First-principles data

With ωB97M-V//r2SCAN+rVV10, we obtain for the reaction Al(CH3)3(g) → Al(CH3)2* + CH3* (dissociative adsorption; Al(CH3)2 goes to the Sb atom and CH3 to the In atom) at two bonded surface atoms (bare In and bare Sb) on adsorbate-free InSb(110) (in-plane supercell area 1.80 nm²) (remark: not checked against measurements) an adsorption energy before reaction (negative if bound) of -0.81 eV and a reaction energy (from the separated reactants to the product) of -0.90 eV.

Calculations on a palladium-on-hafnium substitution in monoclinic hafnia in P21/c, monoclinic (charge +1, spin 1/2, about C1 symmetry, nucleus: O with 1 Pd at 2.01 Å and 2 Hf at 2.32 to 2.33 Å, with the most spin) with hybrid DFT (HSE06) yield an isotropic ¹⁷O hyperfine coupling a of -57.6 MHz, an axial ¹⁷O hyperfine coupling b (A∥ = a + 2b) of -126 MHz, a quadrupole coupling eQVzz/h of ¹⁷O of -12.4 MHz, a field-gradient asymmetry η of 0.80, a net spin on the atom (in its Voronoi cell) of 0.863 electrons and a net s spin on the atom (in its PAW sphere) of 0.013 electrons.

Calculations on F on O's site in amorphous Ga-Zn oxide (Ga:Zn = 5:1) (at an O site originally bonded to Ga at 1.84 Å, Ga at 1.88 Å, Ga at 1.90 Å, Fermi level at the conduction band minimum, against ½F2 and ½O2) with DFT (r2SCAN) (remark: a learned potential made the glass; not checked against measurements; one site in one model) yield a formation energy (charge +1) of -0.02 eV.

With HSE06 ΔSCF on r2SCAN+rVV10 geometries, we obtain for a surface O atom (bonded to H, and to Si of the adsorbate; accepting an H bond from O; 1.4 Å above the adsorbate-free surface's top heavy atom) beside reacted Si2H6 (split into SiH3 (on Si) and H4OSi (with OH from the slab, with no bond to the surface)) on (OH + H)/Si0.5Ge0.5(100) (Si–OH and Ge–H on each dimer, alternate sides of the row) (adsorbate coverage of 0.82 per nm²) (remark: its lab check passed, but had no case like this; one random arrangement of the alloy; other products may be lower) a core-level O 1s binding energy (from the vacuum level of the adsorbate-free surface, calibrated to one measured line) of 537.38 eV.

With PBE0-D3(BJ)//ωB97X-D3(BJ), we obtain for gaseous Fe(CO)3(PF3) (name: tricarbonyl(trifluorophosphine)iron) (remark: the singlet is spin-contaminated, so the true gap is probably about twice this; a ground state's spin is unsure) an electronic energy of the singlet relative to the triplet of 0.36 eV.

Calculations on a freestanding 0.62-nm-thick (010)-oriented thin film of titanium disilicide (TiSi2) in Fddd, orthorhombic (at 300 K with current in the [100] direction, ordered nitrogen adatoms on the upper surface at 4.9 per nm², 9 atomic planes, both surfaces ending in silicon and cut 0.72 Å above the nearest underlying titanium plane, axes a, b, c in order of increasing length) with PBEsol on rescaled r2SCAN geometries (remark: not checked against measurements; partly reconstructed from the ideal cut) yield a ballistic conductance per width of 2.60 G₀/nm, a ballistic conductance per cross-sectional area of 0.328 ×10¹⁵ S/m², a ratio to the bulk's ballistic conductance per area of 0.488, a ratio to the bulk's conductivity (at the same constant relaxation time) of 0.215 and a ratio to the clean film's ballistic conductance (along the same crystal direction) of 0.652.

With r2SCAN ΔSCF, we obtain for a Ga atom (with a share of the trapped electrons; neighbours O at 1.84, 1.85 and 2.04 Å; nearest metal In at 2.71 Å; 2.52 Å from the defect) at interstitial H (charge -1; as a hydroxyl; nearest metals Ga at 2.4 Å, Ga at 2.5 Å, In at 3.1 Å, Ga at 3.3 Å and Ga at 3.3 Å) in amorphous In-Ga-Zn oxide (In:Ga:Zn = 1:2:1) (remark: not checked against measurements; a learned potential made the glass; metals trap two of the electrons, and in HSE06 such forms are almost never as stable as charge +1; includes a lasting rearrangement of the glass; without the cell's charged background, about 0.2 eV higher per unit of positive charge) a core-level Ga 2p binding-energy shift (relative to its element's mean in the defect-free film) of -0.47 eV.

Calculations on an O atom (bonded to 2 In and 2 Ga; 2.40 Å from the defect) at an O vacancy (charge 0; the missing O was bonded to 1 In, 2 Ga and 1 Zn; nearest metals Ga at 1.8 Å, In at 1.8 Å, Zn at 2.5 Å, Ga at 2.5 Å and Ga at 3.5 Å) in amorphous oxide with a metal composition of In:Ga:Zn = 3:2:1 with DFT (r2SCAN) (remark: such values missed their lab check; a learned potential made the glass) yield a quadrupole coupling C_Q of ¹⁷O of -3.45 MHz and a field-gradient asymmetry η of 0.31.

Calculations on C_O with added F near the a-SiO2/a-InGaZnO4 interface (5.4 Å into the a-InGaZnO4 from interface 1) with hybrid DFT (HSE06) (remark: one site in one model; one charge is only metastable; includes a wider rearrangement of the stack; an unsure charge correction; this method missed its lab check) yield a transition level above valence band of amorphous InGaZnO4 (+5/+4) of 4.98 eV.

Calculations on dissociation of adsorbed AlClI2 into AlClI* and I* on Al-terminated NiAl(100) with rev-vdW-DF2 (remark: this method puts whole depositions too far uphill) yield a reaction energy (each species adsorbed separately) of -0.18 eV.

With hybrid DFT (HSE06), we obtain for a pair made of substitutional nitrogen and substitutional bismuth in germanium-I (lowest-energy structure taken separately for each charge) a change in formation energy at a hydrostatic volume change of -1.5% (charge 0) of -62 meV, a change in formation energy at a hydrostatic volume change of +1.5% (charge 0) of 56 meV, a change in formation energy at -2% biaxial strain in the (001) plane in the most favourable orientation (charge 0) of -140 meV, a change in formation energy at +2% biaxial strain in the (001) plane in the most favourable orientation (charge 0) of 69 meV, a change in formation energy at -1% strain under uniaxial stress along [110] in the most favourable orientation (charge 0) of -92 meV and a change in formation energy at +1% strain under uniaxial stress along [110] in the most favourable orientation (charge 0) of -43 meV.

Calculations on gaseous Cr(CO)5(NH3)⁺ (doublet, cation of: amminepentacarbonylchromium) with ωB97X-D3(BJ) yield a highest Hirshfeld spin population on one carbonyl ligand of 0.05 and a Hirshfeld spin population on the ammine ligand of 0.02.

With rev-vdW-DF2, we obtain for inward phosphorus diffusion at IrSi(011) (Si-terminated) (cell convention b < a < c, P, 1.3 nm⁻², most stable site with depth d ≤ 2.15 Å → most stable site with 2.15 Å ≤ d ≤ 4.3 Å) (remark: not checked against measurements; a host atom moved far off its site; metastable, as a structure with a displaced host atom lies over 1 eV lower; a whole plane shifted sideways, so it may depend on the slab's size; the saddle leads to a state with a displaced host atom; not the effective barrier, as the route passes a lower minimum that would trap the atom) an energy of the saddle point relative to the starting site (without zero-point energy) of 1.40 eV.

With HSE06 on r2SCAN geometries, we obtain for an O atom (bonded to 3 In; 2.80 Å from the defect) at an O vacancy holding two H (charge +2; as one H on metal and a hydroxyl; the missing O was bonded to 1 In, 2 Ga and 1 Zn; nearest metals Ga at 1.7 Å, Zn at 2.0 Å, In at 2.2 Å, Ga at 2.9 Å and In at 3.8 Å) in amorphous oxide with a metal composition of In:Ga:Zn = 2:1:1 (remark: such values missed their lab check; a learned potential made the glass) a quadrupole coupling C_Q of ¹⁷O of -3.54 MHz.

With RPBE//rev-vdW-DF2, we obtain for SiH3SiHSiH3 adsorbed on the silicon-terminated (112) face of tetragonal WSi2 already covered with 18.5 tungsten atoms per square nanometer (slab cell with a surface area of 1.24 nm²) (remark: the same calculation in rev-vdW-DF2 missed its lab check on clean surfaces; an adsorbate has partly split; an adsorbed state may be short-lived; the layer is metastable) a formation energy (against SiH4(g) and H2(g)) of -4.18 eV and a change in adsorption energy from the clean surface (positive if weaker) of -3.86 eV.

Calculations on the reaction P=O + HCl → P(Cl)-OH of one molecule with one P=O bond in P-doped silica glass (PSG, atomic P/Si = 1/8, Si32P4O74 supercell) (attack on P at one representative 1.45 Å double bond whose O is attached to 1 P, with P–O distances of 1.45, 1.57, 1.58 and 1.58 Å around the attacked atom) with rev-vdW-DF2 on r2SCAN+rVV10 geometries (remark: barely checked against measurements; the glass is a bond-switching model; probably about 0.2 eV too low, to judge by coupled cluster on molecules) yield a transition-state energy (relative to the free gas and the empty glass) of 1.41 eV and an activation barrier (from the molecule's lowest state beside the bond) of 1.53 eV.